DFT results

formula & space group & case & functional & remark & result \\
\hline
C & Fd-3m & Sn on C's site at the Lomer edge dislocation, Burgers vector 1/2⟨110⟩, line along ⟨110⟩, glide plane (001), core structure: 5/7 ring, one defect per 10.1 Å of line & HSE06 on r2SCAN geometries & not checked against measurements; the crystal between the cell's cores is strongly sheared & most stable charge state at the dislocation core with the Fermi level at mid-gap 0.00 e; most stable charge state in the bulk with the Fermi level at mid-gap 0.00 e \\
extra Fe atom in organosilicate glass (SiCOH), CH$_2$ bridge fraction 25% & - & Fermi level in the centre of the gap & r²SCAN & not checked against measurements; the glass is a bond-switching model & energetically favored charge state 0.00 e \\
amorphous ZrSiO$_4$ with one added Ag atom & - & Fermi level in the centre of the gap & DD-PBE0 on r2SCAN geometries & not checked against measurements; a learned potential made the glass & energetically favored charge state 1 e \\
SiC & F-43m & S on C's site at the C core of the 90° Shockley partial, Burgers vector 1/6⟨112⟩, line along ⟨110⟩, glide plane (111), core structure: glide set, with the double-period reconstruction, one defect per 12.3 Å of line & HSE06 on r2SCAN geometries & not checked against measurements & most stable charge state at the dislocation core with the Fermi level at mid-gap 2 e; most stable charge state in the bulk with the Fermi level at mid-gap 2 e; ε(+2/+1) − E$_{VBM}$,bulk at the core 1.33 eV; ε(+1/0) − E$_{VBM}$,bulk at the core 1.90 eV \\
amorphous HfAl$_2$O$_5$ with one added Na atom & - & Fermi level in the centre of the gap & PBEsol on r2SCAN geometries & not checked against measurements; a learned potential made the glass & energetically favored charge state 1 e \\
amorphous La$_2$Si$_2$O$_7$ with one added Ni atom & - & Fermi level in the centre of the gap & HSE06 on r2SCAN geometries & not checked against measurements; a learned potential made the glass & energetically favored charge state 1 e \\
an extra Sc atom in hydrogenated amorphous silicon carbide (SiC:H) with 42% H & - & Fermi level at mid-gap & r2SCAN+rVV10 on r2SCAN geometries & not checked against measurements; the glass is a bond-switching model; no lower charge was tried; charge or spin leaves the guest in some cells & energetically favored charge state 0.00 e \\
amorphous MgAl$_2$O$_4$ with one added Co atom & - & Fermi level in the centre of the gap & r2SCAN+rVV10 on r2SCAN geometries & not checked against measurements; a learned potential made the glass & energetically favored charge state 1 e \\
aluminum nitride & P6$_3$mc & O on N's site at the perfect basal screw dislocation, Burgers vector 1/3⟨11-20⟩, line along ⟨11-20⟩, core structure: shuffle set, in the middle of a six-membered ring, one defect per 12.4 Å of line & HSE06 on r2SCAN geometries & not checked against measurements & most stable charge state at the dislocation core with the Fermi level at mid-gap 1 e; most stable charge state in the bulk with the Fermi level at mid-gap 1 e; ε(+1/0) − E$_{VBM}$,bulk at the core 3.98 eV; ε(0/-1) − E$_{VBM}$,bulk at the core 4.09 eV; charge transition level ε(+1/-1) in the bulk, relative to the VBM 5.15 eV \\
amorphous Zn$_2$SiO$_4$ with one added Zn atom & - & Fermi level in the centre of the gap & PBEsol on r2SCAN geometries & not checked against measurements; a learned potential made the glass & energetically favored charge state 2 e \\
single Rh impurity atom in densified SiO$_2$ glass & - & Fermi level in the centre of the gap & PBEsol on r2SCAN geometries & not checked against measurements; the glass is a bond-switching model & energetically favored charge state 0.00 e \\
an extra K atom in amorphous HfO2 & - & Fermi level at mid-gap & r²SCAN & not checked against measurements; a learned potential made the glass & energetically favored charge state 1 e \\
interstitial W in a-C:H (36 at.% H) & - & Fermi level in the centre of the gap & HSE06 on r2SCAN geometries & not checked against measurements; the glass is a bond-switching model; no lower charge was tried; an electronic state is unsure & energetically favored charge state 0.00 e \\
amorphous Si$_4$O$_5$N$_2$ with one added La atom & - & Fermi level in the centre of the gap & r²SCAN & not checked against measurements; a learned potential made the glass & energetically favored charge state 1 e \\